Calculated properties

## CHCCCHC(ads) on TiSi2(021) (C49 structure, Si termination, a < c < b)
rev-vdW-DF2 results
remark: the surface itself rearranges
net Bader charge of the adsorbate: -4.12 e
ΔΦ (after minus before adsorption) at one adsorbate per 1.36 nm²: -0.22 eV
largest harmonic frequency of the adsorbed species: 3024 cm⁻¹

## adsorbed CCCHCC on Al-terminated θ-CuAl2(001)
rev-vdW-DF2 results
net Bader charge of the adsorbate: -2.74 e
ΔΦ (after minus before adsorption) at one adsorbate per 1.46 nm²: -0.15 eV
largest harmonic frequency of the adsorbed species: 3058 cm⁻¹

## CH3C(C)CHC(CH3)CH2O adsorbed on Ru(0001)
rev-vdW-DF2 results
net Bader charge of the adsorbate: -1.14 e
ΔΦ (after minus before adsorption) at one adsorbate per 1.02 nm²: -0.97 eV
largest harmonic frequency of the adsorbed species: 2991 cm⁻¹

## Cu(111) with adsorbed cyclo-CH2CH2CHCHCH2CHCHCH
rev-vdW-DF2 results
net Bader charge of the adsorbate: -0.21 e
ΔΦ (after minus before adsorption) at one adsorbate per 0.9 nm²: -0.84 eV
largest harmonic frequency of the adsorbed species: 3048 cm⁻¹

## SiOCH(CH2N(CH3)2)(CH3) on a (111)-oriented Ni surface
rev-vdW-DF2 results
net Bader charge of the adsorbate: 0.61 e
ΔΦ (after minus before adsorption) at one adsorbate per 0.85 nm²: -1.40 eV
largest harmonic frequency of the adsorbed species: 3031 cm⁻¹

## W(CH2)(CH3) adsorbed on Si-terminated tetragonal WSi2(112)
rev-vdW-DF2 results
net Bader charge of the adsorbate: -0.57 e
ΔΦ (after minus before adsorption) at one adsorbate per 1.24 nm²: -0.29 eV
largest harmonic frequency of the adsorbed species: 3020 cm⁻¹

## atomic O on adsorbate-free rutile TiO2(110), areal density of adsorbates: 0.87 nm⁻²
r²SCAN+rVV10 results
net Bader charge of the adsorbate: -0.55 e
E_vac(after adsorption) − E_vac(before adsorption): 0.01 eV
absolute Hirshfeld spin moment of the adsorbate: 0.00 Bohr magnetons

## SiHF2 adsorbate on Rh(211)
rev-vdW-DF2 results
remark: some starts fell apart, so it may be short-lived
net Bader charge of the adsorbate: 0.22 e
ΔΦ (after minus before adsorption) at one adsorbate per 1.07 nm²: 0.34 eV
largest harmonic frequency of the adsorbed species: 2115 cm⁻¹

## CH3CH2C on Al-terminated gamma-TiAl(110)
rev-vdW-DF2 results
net Bader charge of the adsorbate: -1.80 e
ΔΦ (after minus before adsorption) at one adsorbate per 1.37 nm²: -0.24 eV
largest harmonic frequency of the adsorbed species: 3005 cm⁻¹

## Hf(MeCp)2Me(OMe) adsorbed on Mo(110), with half a layer of O in threefold hollows (2×1), coverage 0.55 per nm², intact
r²SCAN+rVV10 results
remark: at best metastable, as a reacted form is lower in r2SCAN+rVV10
net Bader charge of the adsorbate: 0.29 e
change in work function on adsorption (ΔΦ): -1.45 eV

## HfCp2Me2 adsorbed on amorphous Al2O3 with 7.2 OH per nm², intact molecule, surface coverage 0.90 nm^-2
r²SCAN+rVV10 results
remark: one small patch, and a learned potential made the glass; the surface is metastable, as it has a lower form
net Bader charge of the adsorbate: 0.01 e
E_vac(after adsorption) − E_vac(before adsorption): 0.06 eV

## EtNH2 adsorbed on α-cristobalite SiO2(101) with 2.4 OSiMe3 and 2.4 OH per nm², intact molecule, surface coverage 0.61 nm^-2
r²SCAN+rVV10 results
remark: distant slab atoms move, so it may depend on the cell's size; one of several forms of this termination
net Bader charge of the adsorbate: 0.09 e
E_vac(after adsorption) − E_vac(before adsorption): -0.21 eV

## HfBr4(ads) on Si0.5Ge0.5(100)-(2×1)-H, with two H per dimer, one on each atom, intact molecule, surface coverage 0.82 nm^-2
r²SCAN+rVV10 results
remark: one random arrangement of the alloy
net Bader charge of the adsorbate: -0.04 e
E_vac(after adsorption) − E_vac(before adsorption): 0.45 eV

## C2H6 on the monoclinic HfO2(-111) facet, hydroxylated with 2.3 terminal and 2.3 bridging OH per nm² and carrying 2.3 H2O per nm², intact molecule, surface coverage 0.76 nm^-2
r²SCAN+rVV10 results
net Bader charge of the adsorbate: 0.00 e
E_vac(after adsorption) − E_vac(before adsorption): -0.12 eV

## InMe3 adsorbed on a free monolayer of MoS2, intact molecule, surface coverage 0.72 nm^-2
r²SCAN+rVV10 results
net Bader charge of the adsorbate: -0.01 e
E_vac(after adsorption) − E_vac(before adsorption): 0.14 eV

## CF3COOH adsorbed on bare TiN(100), coverage 0.86 per nm², intact
r²SCAN+rVV10 results
remark: at best metastable, as a reacted form is lower in r2SCAN+rVV10
net Bader charge of the adsorbate: -0.53 e
change in work function on adsorption (ΔΦ): 0.38 eV

## HfF adsorbed on the Si-terminated HfSi(210) surface (b < c < a)
rev-vdW-DF2 results
net Bader charge of the adsorbate: 0.46 e
ΔΦ (after minus before adsorption) at one adsorbate per 1.07 nm²: 0.39 eV
largest harmonic frequency of the adsorbed species: 601 cm⁻¹

## H2S adsorbed on GaN(0001) with OH on 3/4 of the top Ga atoms and H2O on the remaining 1/4, intact molecule, surface coverage 0.95 nm^-2
r²SCAN+rVV10 results
remark: the slab has an unscreened polarization field; the surface is metastable, as it has a lower form
net Bader charge of the adsorbate: 0.02 e
E_vac(after adsorption) − E_vac(before adsorption): 0.37 eV

## CH2CNHC adsorbate on Co(0001)
rev-vdW-DF2 results
net Bader charge of the adsorbate: -0.85 e
ΔΦ (after minus before adsorption) at one adsorbate per 0.85 nm²: -0.73 eV
largest harmonic frequency of the adsorbed species: 3305 cm⁻¹

## tricarbonyl(2,3-dimethylbutadiene)ruthenium adsorbed on β-Si3N4(0001) with 6.0 NH2 and 6.0 NH per nm², coverage 0.67 per nm², intact
r²SCAN+rVV10 results
net Bader charge of the adsorbate: -0.02 e
E_vac(after adsorption) − E_vac(before adsorption): 0.19 eV

## CHC adsorbed on CsCl-type RuSi(110) with Ru/Si termination
rev-vdW-DF2 results
net Bader charge of the adsorbate: -1.14 e
ΔΦ (after minus before adsorption) at one adsorbate per 0.97 nm²: -0.27 eV
largest harmonic frequency of the adsorbed species: 3155 cm⁻¹

## Me-amd adsorbed on Ni/Si-terminated NiSi(111), Me-amd: N,N'-dimethylacetamidinate
rev-vdW-DF2 results
net Bader charge of the adsorbate: -0.88 e
ΔΦ (after minus before adsorption) at one adsorbate per 1.16 nm²: -1.39 eV
largest harmonic frequency of the adsorbed species: 3073 cm⁻¹

## TaCpN(CO) adsorbed on N-terminated ε-TaN(10-11)
rev-vdW-DF2 results
net Bader charge of the adsorbate: -1.18 e
ΔΦ (after minus before adsorption) at one adsorbate per 1.12 nm²: -0.29 eV
largest harmonic frequency of the adsorbed species: 3164 cm⁻¹

## SiMe3Cl adsorbed on fluorinated bixbyite Y2O3(111), with 3.1 bridging F per nm², coverage 0.52 per nm², intact
r²SCAN+rVV10 results
remark: at best metastable, as a reacted form is lower in r2SCAN+rVV10
net Bader charge of the adsorbate: -0.01 e
E_vac(after adsorption) − E_vac(before adsorption): -0.52 eV